O$_{20}$SnTi$_{9}$ in #12 by Boltzmann equation in r2SCAN → mean fractional phonon linewidth at T = 300 K from r²SCAN Boltzmann transport calculations 16.40 %